Calculated properties

1. Ga2In2N3As [#25], same cell size and shape as In2Al2N3As: r2SCAN N(E) within ~0.2 eV of EF 0.094 states/eV per atom
2. magnesium scandium gold silicide (MgScAu2Si2) [#187]: HSE06 lowest zone-center optical phonon frequency (negative if imaginary) 77.28 cm^-1
3. PbCl2 [P21/m], +1.5% biaxial strain in the (100) plane, other dimensions held: vdW-DF2 strain energy Es 2.573 meV/atom, average in-plane stress (tensile positive) 0.821 GPa
4. BeCsBrCl2 [#9], +1.2% axial strain in the [100] direction: r2SCAN total (electronic + ionic) dielectric constant 5.2